First-principles data

Calculations on triclinic FeO(O₂)(SO₄) (#2) with r²SCAN+rVV10 yield a nearest neighbours (O–O) of 1.19 Å, a nearest neighbours (S–O) of 1.42 Å and a nearest neighbours (Fe–O) of 1.76 Å.
Calculations on monoclinic Li₃Tl₃CrBr₈ (#12) with r²SCAN+U+rVV10 yield a nearest neighbours (Cr–Br) of 2.59 Å, a nearest neighbours (Li–Br) of 2.72 Å and a nearest neighbours (Tl–Br) of 3.25 Å.
Calculations on monoclinic NaTl₃Sb₂Te₆ (#12) with r²SCAN+rVV10 yield a nearest neighbours (Sb–Te) of 3.06 Å, a nearest neighbours (Na–Te) of 3.13 Å and a nearest neighbours (Tl–Te) of 3.21 Å.
With r²SCAN, we obtain for CsAsF4 (P21) a nearest neighbours (As–F) of 1.76 Å and a nearest neighbours (Cs–F) of 3.05 Å.
Calculations on tetragonal Ba₄InBi₄ (#137) with r²SCAN+rVV10 yield a nearest neighbours (In–Bi) of 2.93 Å and a nearest neighbours (Ba–In) of 3.48 Å.
Calculations on Li6GeI8 (Fm-3m) with r²SCAN+rVV10 yield a nearest neighbours (Ge–I) of 2.99 Å and a nearest neighbours (Li–I) of 2.99 Å.
With r²SCAN, we obtain for tetragonal Au₄Zn₅ (#139) a nearest neighbours (Au–Zn) of 2.64 Å.
Calculations on HfTi2NiPd3As4 (Pm) with r²SCAN yield a nearest neighbours (Ni–As) of 2.39 Å, a nearest neighbours (Pd–As) of 2.42 Å, a nearest neighbours (Ti–As) of 2.55 Å and a nearest neighbours (Hf–As) of 2.67 Å.
Calculations on cubic In₆Ge₂IrO₈ (#225) with r²SCAN yield a nearest neighbours (Ge–O) of 1.80 Å, a nearest neighbours (In–O) of 2.35 Å and a nearest neighbours (In–Ir) of 2.54 Å.
Calculations on tetragonal Ba₁₁Ir₄O₂₄ (#88) with r²SCAN yield a nearest neighbours (Ir–O) of 1.89 Å and a nearest neighbours (Ba–O) of 2.54 Å.
With r²SCAN, we obtain for tetragonal CaFePdGe₂ (#119) a nearest neighbours (Fe–Ge) of 2.48 Å, a nearest neighbours (Pd–Ge) of 2.48 Å and a nearest neighbours (Ca–Ge) of 3.21 Å.
With r²SCAN, we obtain for orthorhombic NaH₂F₃ (#62) a nearest neighbours (H–F) of 1.00 Å and a nearest neighbours (Na–F) of 2.27 Å.